Calculations on a (0001)-oriented Mg2Lu2Si2Te surface (R-3m) with r2SCAN+rVV10 yield a surface energy σ of 1.03 J m-2. With r2SCAN, we obtain for the (100) surface of YHf2Re6 (Cmcm) a surface energy σ of 2.71 J m-2.